Nb2Mo (I4/mmm); MACE-MPA-0 (machine-learned potential) (remark: without LO-TO splitting); highest Γ-point phonon frequency 222 cm^-1
Ni2PtZr2 (P4/mbm, no. 127); MACE-MPA-0 (machine-learned potential) (remark: without LO-TO splitting); highest Γ-point phonon frequency 248 cm^-1
Sc4TiIn5 (P4/mmm); PET-OMat-S (machine-learned potential) (remark: without LO-TO splitting); highest Γ-point phonon frequency 207 cm^-1
In2CuPd3 (P4/mmm, no. 123); PET-OMat-S (machine-learned potential) (remark: without LO-TO splitting); highest Γ-point phonon frequency 181 cm^-1
ordered Mg0.5Zn0.5Sc (P4/mmm, no. 123); PBEsol (remark: without LO-TO splitting); highest Γ-point phonon frequency 249 cm^-1
HfTa2MoC3 (R3m); PBEsol (remark: without LO-TO splitting); highest Γ-point phonon frequency 708 cm^-1
SnCuRhMg (F-43m, no. 216); SevenNet-l3i5 (machine-learned potential) (remark: without LO-TO splitting); highest Γ-point phonon frequency 216 cm^-1
GaRuMg2 (P63/mmc, no. 194); PBEsol (remark: without LO-TO splitting); highest Γ-point phonon frequency 312 cm^-1
ZnSbI (Cmcm); rVV10 (remark: without LO-TO splitting); highest Γ-point phonon frequency 210 cm^-1
Ge5Si (C2/m, no. 12); PBEsol (remark: without LO-TO splitting); highest Γ-point phonon frequency 388 cm^-1
Y3Si (Pnma); PBEsol (remark: without LO-TO splitting); highest Γ-point phonon frequency 284 cm^-1
PdRh4Mg5 (P4/mmm, no. 123); PET-OMAD-S (machine-learned potential) (remark: without LO-TO splitting); highest Γ-point phonon frequency 329 cm^-1